Calculated properties

## alpha-Cs2MoO4 (space group Pnma)
r2SCAN+rVV10 results
magnetization M: 0.00 μB per atom

## cubic Mo3PtN (space group Pm-3m, no. 221)
r2SCAN meta-GGA results
magnetization M: 0.00 μB per atom

## cubic CuHTe (space group P213, no. 198)
r2SCAN+rVV10 results
magnetization M: 0.00 μB per atom

## trigonal BaIr2P2 (space group P3221, no. 154)
r2SCAN+rVV10 results
magnetization M: 0.00 μB per atom

## CsAs2S3 (space group Imm2)
r2SCAN+rVV10 results
magnetization M: 0.00 μB per atom

## triclinic Sb2Si15As16S15 (space group P1, no. 1)
rev-vdW-DF2 results
magnetization M: 0.00 μB per atom

## trigonal AlAsO4 (aluminum arsenate) (space group P3121, no. 152)
r2SCAN+rVV10 results
magnetization M: 0.00 μB per atom

## orthorhombic SiC (silicon carbide) (space group Pnma, no. 62)
r2SCAN meta-GGA results
magnetization M: 0.00 μB per atom